First-principles data

- reaction Ru(C2H5)Cp(CO)2* + H* → RuCp(CO)2* + C2H6* on Ru(10-15): harmonic transition-state theory on optB88-vdW//rev-vdW-DF2 (remark: the same calculation in rev-vdW-DF2 missed its lab check on barriers; a much lower path may exist) log10 k_fwd (s⁻¹ per site, unit coverages) at 200 °C -9.4, log10 k_fwd (s⁻¹ per site, unit coverages) at 300 °C -5.3, log10 k_fwd (s⁻¹ per site, unit coverages) at 400 °C -2.5, log10 of the reverse reaction rate per site in s⁻¹ at unit coverages and 300 °C -19.6
- bond scission of adsorbed CH2C(O)CHCHCH that gives CH2C(O)CHCCH* and H* on molybdenum (110): harmonic transition-state theory on RPBE//rev-vdW-DF2 log10 of the forward rate constant in s⁻¹ at 200 °C 8.0, log10 of the forward rate constant in s⁻¹ at 300 °C 9.0, log10 of the forward rate constant in s⁻¹ at 400 °C 9.6, log10 of the reverse reaction rate per site in s⁻¹ at unit coverages and 300 °C 3.8